BiGaRu₃Y in P-6m2, no. 187 was studied in DFT (PBEsol), where its D(E) averaged from about 0.2 eV below to about 0.2 eV above EF equals 1.095 states/eV per atom and its maximum atom-resolved spin moment equals 0.231 μB.
Within WC, Sb in Pm-3m, no. 221 is found to have a D(E) averaged from about 0.2 eV below to about 0.2 eV above EF of 0.478 states/eV per atom and an avg. Fermi velocity vF of 16.25 10⁵ m/s.
Within DFT (PBE), AlHgO₂ in R-3m, no. 166 is found to have a D(E) averaged from about 0.2 eV below to about 0.2 eV above EF of 0.376 states/eV per atom and an avg. Fermi velocity vF of 3.580 10⁵ m/s.
Within DFT (PBEsol), Ba2ZrRuO6 in P4/mmm (on the lattice of Sr2ZrRuO6) (remark: doubtful: a missing or small moment may come from starting with too little spin, or none) is found to have a D(E) averaged from about 0.2 eV below to about 0.2 eV above EF of 0.428 states/eV per atom, a spin polarization ratio near the Fermi energy of 2.46 % and a maximum atom-resolved spin moment of 0.193 μB.
Within optB88-vdW, AlCdCoRu in P4mm, no. 99 is found to have a D(E) averaged from about 0.2 eV below to about 0.2 eV above EF of 1.056 states/eV per atom, an avg. Fermi velocity vF of 2.764 10⁵ m/s, a spin polarization ratio near the Fermi energy of -44.11 % and a maximum atom-resolved spin moment of 0.772 μB.
Fe₃Mn in R-3m, no. 166 (+1% isotropic strain within the (11-20) plane) was studied in AM05, where its D(E) averaged from about 0.2 eV below to about 0.2 eV above EF equals 1.229 states/eV per atom, its avg. Fermi velocity vF equals 2.533 10⁵ m/s, its spin polarization ratio near the Fermi energy equals 53.84 % and its maximum atom-resolved spin moment equals 2.082 μB.
Co₃Cu₃Ni₂ in P-6m2, no. 187 was studied in DFT (PBE), where its D(E) averaged from about 0.2 eV below to about 0.2 eV above EF equals 1.642 states/eV per atom, its spin polarization ratio near the Fermi energy equals -79.62 % and its maximum atom-resolved spin moment equals 1.768 μB.
GeN₂Zn in P-6m2, no. 187 was studied in PBE+D3(BJ), where its D(E) averaged from about 0.2 eV below to about 0.2 eV above EF equals 0.387 states/eV per atom.
Within DFT (PBEsol), NbO₅W in Amm2, no. 38 is found to have a D(E) averaged from about 0.2 eV below to about 0.2 eV above EF of 0.540 states/eV per atom.
AlPPt₂Y in P4/nmm, no. 129 was studied in DFT (PBEsol), where its D(E) averaged from about 0.2 eV below to about 0.2 eV above EF equals 0.665 states/eV per atom.
Within DFT (r2SCAN), HfSrZn₂ in P4/mmm, no. 123 (+2% strain applied along the [001] axis) is found to have a D(E) averaged from about 0.2 eV below to about 0.2 eV above EF of 0.462 states/eV per atom.
Within DFT (PBEsol), FeLi₂NiO₄ in I-4m2, no. 119 is found to have a D(E) averaged from about 0.2 eV below to about 0.2 eV above EF of 0.529 states/eV per atom, a spin polarization ratio near the Fermi energy of -37.00 % and a maximum atom-resolved spin moment of 2.957 μB.
Si₂TaTi in R-3m, no. 166 ((0001)-plane biaxial strain: -3%, cell clamped out of plane) was studied in DFT (PBEsol), where its D(E) averaged from about 0.2 eV below to about 0.2 eV above EF equals 0.542 states/eV per atom, its avg. Fermi velocity vF equals 4.275 10⁵ m/s, its E(ε) − E(0) equals 29.56 meV/atom and its mean in-plane stress σ∥ (positive = tensile) equals -10.03 GPa.
FeCdGa4Bi4 in C222 (at 4.5 GPa) was studied in BLYP, where its D(E) averaged from about 0.2 eV below to about 0.2 eV above EF equals 0.653 states/eV per atom.
Within rev-vdW-DF2, ThZn2 in P6/mmm (+1.2% shear strain between [1-100] and [11-20]) is found to have a D(E) averaged from about 0.2 eV below to about 0.2 eV above EF of 1.110 states/eV per atom.
Within r2SCAN+rVV10, LiO₃Ti in P4mm, no. 99 is found to have a D(E) averaged from about 0.2 eV below to about 0.2 eV above EF of 0.478 states/eV per atom.